Simulation summary

Task: estimate the DFT-PBEsol result for ScGaInAlN4 (space group P1) (2/2 SL).
Answer: reflectance at 589 nm 22.33 %, refractive index at 589 nm 2.792, extinction coefficient at 589 nm 0.021, refractive index at 193 nm 2.161 and extinction coefficient at 193 nm 1.798

Task: estimate the DFT-r2SCAN result for UCo2Ni2Sn (space group Imm2) (1 + 1 superlattice).
Answer: reflectance at 589 nm 57.85 %, refractive index at 589 nm 3.781, extinction coefficient at 589 nm 3.609, refractive index at 193 nm 1.362 and extinction coefficient at 193 nm 2.272

Task: estimate the r²SCAN-L result for CdTi2C (space group R-3m).
Answer: reflectance at 589 nm 48.13 %, refractive index at 589 nm 2.824, extinction coefficient at 589 nm 2.675, refractive index at 193 nm 1.040 and extinction coefficient at 193 nm 2.233

Q: What does LAK give for Pd5Sn (space group Cmmm)?
A: The reflectance at 589 nm is 59.59 %, the refractive index at 589 nm is 2.289, the extinction coefficient at 589 nm is 3.441, the refractive index at 193 nm is 1.160 and the extinction coefficient at 193 nm is 1.494.

Task: estimate the BEEF-vdW result for ZrTa2N (space group P4/nmm).
Answer: reflectance at 589 nm 54.74 %, refractive index at 589 nm 2.616, extinction coefficient at 589 nm 3.169, refractive index at 193 nm 1.643 and extinction coefficient at 193 nm 2.469

Q: What does DFT-r2SCAN give for IrSn2 (space group Fm-3m)?
A: The reflectance at 589 nm is 48.98 %, the refractive index at 589 nm is 2.282, the extinction coefficient at 589 nm is 2.668, the refractive index at 193 nm is 1.382 and the extinction coefficient at 193 nm is 2.675.

Task: estimate the rev-vdW-DF2 result for MnNiSeS (space group P-4m2) (4/4 SL).
Answer: reflectance at 589 nm 41.14 %, refractive index at 589 nm 2.858, extinction coefficient at 589 nm 2.130, refractive index at 193 nm 1.555 and extinction coefficient at 193 nm 1.409

Q: What does DFT-PBEsol give for Pt2Mg3Ag3 (space group R-3m) (2/2 SL)?
A: The reflectance at 589 nm is 70.55 %, the refractive index at 589 nm is 1.313, the extinction coefficient at 589 nm is 3.534, the refractive index at 193 nm is 1.069 and the extinction coefficient at 193 nm is 1.429.

Q: What does v2-sregTM give for TaWCo8Cu2 (space group P-4m2) (1 + 1 superlattice)?
A: The reflectance at 589 nm is 61.14 %, the refractive index at 589 nm is 3.459, the extinction coefficient at 589 nm is 3.965, the refractive index at 193 nm is 1.002 and the extinction coefficient at 193 nm is 2.488.

Task: estimate the PBEsol+D3 result for AlGaSnBi2 (space group P4/nmm) (1 + 1 superlattice).
Answer: reflectance at 589 nm 81.08 %, refractive index at 589 nm 2.064, extinction coefficient at 589 nm 5.851, refractive index at 193 nm 0.355 and extinction coefficient at 193 nm 2.127

Q: What does LAK give for Ni2PdPtSi2 (space group P4mm) (1/1 SL)?
A: The reflectance at 589 nm is 49.94 %, the refractive index at 589 nm is 3.168, the extinction coefficient at 589 nm is 2.818, the refractive index at 193 nm is 1.830 and the extinction coefficient at 193 nm is 1.827.

Q: What does DFT-PBEsol give for MnFeCoGa (space group Pmm2) (2/2 SL) (remark: doubtful)?
A: The reflectance at 589 nm is 61.87 %, the refractive index at 589 nm is 3.469, the extinction coefficient at 589 nm is 4.052, the refractive index at 193 nm is 1.747 and the extinction coefficient at 193 nm is 1.658.

Q: What does DFT-PBEsol give for TaVPd (space group P4mm) (1/1 SL)?
A: The reflectance at 589 nm is 58.75 %, the extinction coefficient at 589 nm is 3.704, the refractive index at 193 nm is 1.186 and the extinction coefficient at 193 nm is 2.570.

Q: What does DFT-PBEsol give for TaNbPd (space group P4/mbm) (1/1 SL)?
A: The reflectance at 589 nm is 62.05 %, the refractive index at 589 nm is 3.194, the refractive index at 193 nm is 1.338 and the extinction coefficient at 193 nm is 2.167.

Task: estimate the DFT (LDA) result for ZrTe (space group P-6m2).
Answer: reflectance at 589 nm 45.85 %, refractive index at 589 nm 3.840, extinction coefficient at 589 nm 2.223, refractive index at 193 nm 1.538 and extinction coefficient at 193 nm 2.649

Q: What does DFT-r2SCAN give for CrN (space group Pnma) (remark: doubtful: two programs disagree under PBEsol)?
A: The reflectance at 589 nm is 56.43 % and the extinction coefficient at 589 nm is 3.436.